DFT results

Formula	System	Functional	Remark	Result
interstitial H at the coincidence interface of tetragonal MoSi2(110) with bcc Ta(110)	one solute atom per 1.06 nm², matched at 3:7 surface cells, rotated by 24.7°, Ta strained by 1.4% and -3.1%	r2SCAN	this method missed its lab check; an idealized interface, with no sites tried inside the Ta; the conductor would break within itself first	free-surface minus interface segregation energy per solute atom (Rice-Wang, negative = embrittling), with the solute on the MoSi2 fracture surface 0.10 eV; change in work of separation per unit area, solute on the MoSi2 fracture surface 0.02 J/m²
N at a Σ = 13 (31-40)[0001] symmetric tilt GB in hexagonal close-packed Ru	one solute atom per 0.83 nm²	r2SCAN	only its sign was checked against measurements; the host has moments that may be an artifact	Rice-Wang strengthening energy per solute atom (positive = strengthening, negative = embrittling), solute in its most stable site on either fracture surface -1.18 eV; W_sep(segregated) − W_sep(clean), solute at the lowest-energy site on either fracture surface -0.23 J/m²
interstitial N at the coincidence interface of tetragonal MoSi2(110) with Ru(0001)	one solute atom per 1.24 nm², matched at 7:19 surface cells, rotated by 4.2°, Ru strained by 1.6% and 1.3%	PBEsol	the same calculation in r2SCAN missed its lab check; an idealized interface, with no sites tried inside the Ru; the conductor would break within itself first	Rice-Wang embrittlement energy per solute atom, signed negative for embrittlers and positive for cohesion enhancers, solute ending up on the Ru fracture surface -1.76 eV
Ti at the fcc Rh Σ5 (310)[001] symmetric tilt GB	one solute atom per 0.91 nm²	PBEsol	only its sign in r2SCAN was checked against measurements	Rice-Wang strengthening energy per solute atom (positive = strengthening, negative = embrittling), solute in its most stable site on either fracture surface -0.17 eV
Si in fcc Al at the Σ = 11 symmetric tilt boundary, GB plane (113), rotation axis [1-10]	one solute atom per 0.93 nm²	RPBE	only its sign in r2SCAN was checked against measurements	Rice-Wang strengthening energy per solute atom (positive = strengthening, negative = embrittling), solute in its most stable site on either fracture surface -0.22 eV
Cu at the Σ3 (111)[1-10] symmetric tilt grain boundary in bcc Mo	one solute atom per 0.69 nm²	PBEsol	only its sign in r2SCAN was checked against measurements	solute-induced change in the work of separation per solute atom in the Rice-Wang model, solute staying where cleavage leaves it (negative = embrittling) -0.22 eV
Ag substituting for Ru at the Σ3 (112)[1-10] symmetric tilt grain boundary in RuAl with the CsCl structure	one solute atom per 0.87 nm²	PBEsol	not checked against measurements	Rice-Wang strengthening energy per solute atom (positive = strengthening, negative = embrittling), solute in its most stable site on either fracture surface -1.43 eV
interstitial N at the coincidence interface of C54 TiSi2(001) with Si-terminated 3C-SiC(111)	one solute atom per 0.59 nm², matched at 3:7 surface cells, rotated by 10.7°, SiC strained by 1.6% and 1%, with a the shortest axis and c the longest	RPBE	the same calculation in r2SCAN missed its lab check; an idealized interface, with no sites tried inside the SiC; includes a transfer of charge that parted faces wouldn't have	free-surface minus interface segregation energy per solute atom (Rice-Wang, negative = embrittling), with the solute on the SiC fracture surface 0.46 eV